r2SCAN+D4 predicts that C14H12N2Se4 (P-1) (at 2 GPa) (remark: doubtful) has an electron effective mass m* of 0.83 m_0.
GLLB-SC gives ordered Si₁.₅Ge₀.₅C (Cmc2₁) (uniaxial strain ∥ [100]: +1%) an electron effective mass m* of 0.33 m_0.